compound, space group, case, method, remark, result
the gas-phase ion-pair formation e⁻ + SnHCl → SnCl⁺ + H⁻ + e⁻, -, -, CCSD(T)//ωB97X-D3(BJ), not checked against measurements, thermochemical threshold at 0 K 8.96 eV
In-terminated InAs(001)/HfO2 heterostructure, -, mean line of the regular Hf atoms inside the amorphous HfO2 in a stack, HSE06 ΔSCF, one small model of the interface, "Hf 4f core-level shift vs. HfF4 gas (solid BE from the InAs VBM, gas BE from the vacuum level) -9.39 eV"
B2 RuGa, Pm-3m, r2SCAN structure, r2SCAN + Boltzmann transport with a constant mean free path, not checked against measurements, "orbital contribution to the transverse MR ratio (3-axis avg., B·λ = 100 T·nm) 0.34 %; orbital contribution to the transverse MR ratio (3-axis avg., B·λ = 1000 T·nm) 12 %; longitudinal orbital magnetoresistance Δρ/ρ at Bℓ = 100 T nm, averaged over three axes 0.11 %; longitudinal orbital magnetoresistance Δρ/ρ at Bℓ = 1000 T nm, averaged over three axes 2.1 %"
monoclinic HfO2, P21/c, "Re on Hf's site, net spin 3 μB at charge -2 and 2 μB at charge -3, in a metastable form at charge -3", DFT (r2SCAN), one charge is never the lowest (negative U); the spin is unsure; one charge would lose its carrier to a band; such values missed their lab check, "reorganization energy in charge state -2, from the optimized geometry of charge state -3 0.92 eV; Huang-Rhys parameter for charge state -2, from the relaxed geometry of charge state -3 33; effective mode energy in charge state -2, one-dimensional -2/-3 configuration coordinate 21 meV; effective mode energy in charge state -3, one-dimensional -2/-3 configuration coordinate 18 meV"
CH2CHCH_ads → CHCHCH_ads + H_ads on silicon-terminated tetragonal MoSi2(112), -, -, harmonic transition-state theory on optB88-vdW//rev-vdW-DF2, the same calculation in rev-vdW-DF2 missed its lab check on barriers, "log10 of the rate constant of the forward reaction in s⁻¹ at 200 °C 0.1; log10 of the rate constant of the forward reaction in s⁻¹ at 300 °C 2.4; log10 of the rate constant of the forward reaction in s⁻¹ at 400 °C 4.0; log10 of the reverse rate constant in s⁻¹ at 300 °C, per site at unit coverages 3.5"
isolated B⁰–Zn⁰ atom pair, -, "lowest electronic state found, classical scattering, repulsive part of the potential, Zn projectile on a stationary B target, lab-frame energy", scalar-relativistic r2SCAN, not checked against measurements, cross-section for nuclear stopping at an energy of 705 eV 327 eV Å²; cross-section for nuclear stopping at an energy of 2114 eV 539 eV Å²; cross-section for nuclear stopping at an energy of 7048 eV 809 eV Å²; cross-section for nuclear stopping at an energy of 21144 eV 971 eV Å²
amorphous SiO2 with 4.1 OH groups/nm², -, "Si atom (in a molecule with no bond to the surface; bonded to N and 3 C) of intact adsorbed trimethyl(pyrrolidino)silane, adsorbed at a surface density of 0.69 × 10¹⁴ per cm²", PBEsol ΔSCF on r2SCAN+rVV10 geometries, "not checked against measurements; one small patch, and a learned potential made the glass; the surface is metastable, as it has a lower form; at best metastable, as a reacted form is lower", core-level Si 2p3/2 binding-energy shift (relative to Si bonded to N and 3 C in gaseous SiMe3(NC4H8)) 0.64 eV
the gas-phase addition MoO2Br2 + H2 → Mo(OH)2Br2, -, -, ωB97M-V//ωB97X-D3(BJ), not checked against measurements, enthalpy barrier at 298 K with respect to the free reactants on the singlet potential energy surface 213.5 kJ mol⁻¹
HfF(NH3) + F⁻ channel of DEA to gaseous HfF2(NH3), -, -, ωB97M-V//ωB97X-D3(BJ), not checked against measurements; the spin-orbit correction may lower a closed shell slightly too much, thermochemical threshold at 0 K 3.38 eV
single Cu adatom on Cu(100) with a 3:1 Cu:Ga mixed surface layer, -, -, r2SCAN+rVV10, the added element's arrangement is assumed, "adatom–Ga bond length (shortest) at the most stable site 2.38 Å; vertical distance above the outermost atom of the clean surface, at the minimum-energy site 1.47 Å; Bader charge at the most stable site -0.05 e; absolute Hirshfeld spin moment of the adatom at its most stable site 0.00 μ_B"
4H-SiC, -, "magnesium replacing silicon, 4H polytype, charge -1, spin 1/2, on the quasi-cubic site of Si, about Cs symmetry, nucleus: C with 3 Si at 1.85 to 1.86 Å and 1 Mg at 2.18 Å, with the most spin", DD-PBE0 on HSE06 geometries, -, isotropic ¹³C hyperfine coupling constant 37.0 MHz; anisotropic ¹³C HFC A_aniso (A∥ = A_iso + 2A_aniso) 44.2 MHz; spin density integrated over the atom's Voronoi cell 0.465 electrons
gas-phase HCl activation by Ru(CH2CHCHCH2)(CO)2 through oxidative addition to yield RuH(CH2CHCHCH2)Cl(CO)2, -, -, transition-state theory with Eckart tunneling on PBE0-D3(BJ)//ωB97X-D3(BJ), "the same calculation in ωB97M-V missed its lab check on rates; part of the path wasn't followed, so the barrier may be higher; overstated, as the saddle lies below the reactants; may be far slower at low pressure", log10(k∞/cm³ molecule⁻¹ s⁻¹) at 100 °C -10.8; log10(k∞/cm³ molecule⁻¹ s⁻¹) at 200 °C -11.4; log10(k∞/cm³ molecule⁻¹ s⁻¹) at 300 °C -11.7; log10(k∞/cm³ molecule⁻¹ s⁻¹) at 400 °C -11.9
"fluorinated beta-Ga2O3(010), 11.6 F/nm²", -, "reaction Ga* + 3 F* + 2 Htfac(g) → Ga vacancy + GaF(tfac)2(g) + 2 HF(g) (tfac = trifluoroacetylacetonate) at a top Ga atom (originally bonded to 3 F and 2 O), 1.37 nm² supercell", r2SCAN+rVV10, "this method missed its lab check on which materials etch; the surface is metastable, as it has a lower form", ΔE_rxn per atom removed (overall reaction) 3.90 eV
(2×2)-O_fcc/Ir(111) at θ_O = 0.25, -, "F atom (in a molecule with no bond to the surface; bonded to Cl; F-Cl 1.69 Å) of intact adsorbed ClF3, adsorbed at a surface density of 0.98 × 10¹⁴ per cm²", r2SCAN ΔSCF on r2SCAN+rVV10 geometries, "not checked against measurements; partly dissociated, with a bond stretched by over 18%; at best metastable, as a reacted form is lower", "initial-state part of the F 1s shift (relative to F bonded to Cl in gaseous ClF3, 1.61 Å from its heavy neighbour, after adding the adsorbate-free surface's work function) -1.43 eV"
H/Ge(111), -, "band of the Ge-H stretch of GeH bonded to three Ge (one mode per cell) at the reacting site before the step GeH3(g) + H* → GeH4(g) (at a surface Ge atom), 1.2 nm² surface cell", rev-vdW-DF2, not checked against measurements, IR band intensity per simulation cell (electric field along the surface normal) 24 km/mol
a single Ru adatom on one layer of pseudomorphic Ta on W(110), -, -, RPBE, the same calculation in r2SCAN+rVV10 missed its lab check on metal adatoms; the added element's arrangement is assumed, energy of adsorption from the free atom (negative for stable adsorption) -6.106 eV
first transition state for cleavage of the Si–O bond in the SiO2 cluster model Si(OH)3-OSi(OH)F2 by HF2⁻ in aqueous solution, -, "3 further explicit waters, etchant at 1 mol/L, associative path; at this point: Si-F forms", ωB97M-V/SMD//B3LYP-D4, -, Wiberg bond index of the Si–O bond to the leaving group 0.60; intrinsic atomic orbital partial charge on the central silicon atom 1.91 e; partial charge on the leaving oxygen from intrinsic atomic orbital analysis -1.03 e; Wiberg bond index of the forming Si–F bond 0.22
reaction (COF)2(g) → OCFCO(g) + F(g), -, parent molecule: oxalyl fluoride, ωB97M-V//ωB97X-D3(BJ), not checked against measurements, bond dissociation energy D_0 4.97 eV
Mo substituting for Al at the Σ5 (310)[001] symmetric tilt grain boundary in RuAl with the CsCl structure, -, solute coverage of one atom per 0.84 nm², RPBE, not checked against measurements, "change in ideal work of separation per segregant atom, Rice-Wang thermodynamic model, segregant at its most favourable site on either fracture surface (negative if embrittling) -0.16 eV"
hydroxylated monoclinic ZrO2 (-111) surface with a bridging OH density of 4.5 nm⁻², -, "reaction Mo(CO)6 → MoC6O6* (in which its C bonds to the surface's O), surface cell area 1.33 nm², p = 10 Pa", transition-state theory on r2SCAN+rVV10, this method missed its lab check on sticking probabilities; with estimated vibrations, log10 of the pre-exponential factor for the reaction from the adsorbed state in s⁻¹ at 250 °C 12.6; log10 of the rate constant from the adsorbed state in s⁻¹ at 250 °C 4.9
Hf0.5Zr0.5O2 in the orthorhombic Pbcn structure with 6.25% Sc on the cation sublattice and 1.56% charge-compensating vacancies on the O sublattice, -, "unstressed, disorder represented by a single Hf15Zr15Sc2O63 quasirandom cell", HSE06 on r2SCAN+rVV10 geometries, not checked against measurements, "highest occupied level relative to that of the polar Pca2_1 phase, aligned at the anions -0.37 eV; conduction band edge relative to that of the polar Pca21 phase, with levels aligned at the anions -0.04 eV"
amorphous Si3N4 with surface densities of 4.3 NH2 and 4.3 NH per nm², -, "tetrakis(tert-butoxo)hafnium adsorbed on a full inhibitor layer of acetylacetone (enol) (bound by Hacac + NH2* → C5H7O2* + NH3; 3.4 per nm²), surface cell area 1.16 nm², p = 10 Pa", transition-state theory on r2SCAN+rVV10, not checked against measurements; crowded by its periodic images; one patch of a glass that a learned potential made; the slab has a lower form; with estimated vibrations, "log₁₀ of the equilibrium fractional surface coverage of the undissociated molecule at 250 °C, reactions excluded -8.2"
a-InGaO (In:Ga = 3:1), -, "O atom (bonded to 4 In; 3.84 Å from the defect) at interstitial H (charge -1; as a hydroxyl; nearest metals In at 2.4 Å, In at 2.5 Å, In at 2.6 Å, Ga at 2.9 Å and In at 2.9 Å)", HSE06 on r2SCAN geometries, "such values missed their lab check; a learned potential made the glass; it may ionize in a larger cell; metals trap two of the electrons, and in HSE06 such forms are almost never as stable as charge +1", oxygen-17 quadrupolar coupling C_Q 1.93 MHz
underdense amorphous InGaZnO4 of density 5.53 g/cm³, -, "Zn atom (bonded to 4 O at 1.93 to 2.00 Å), quenched structure 1, no defects", LAK on r2SCAN geometries, such values missed their lab check; a learned potential made the glass, ⁶⁷Zn NMR quadrupolar coupling parameter C_Q -15.9 MHz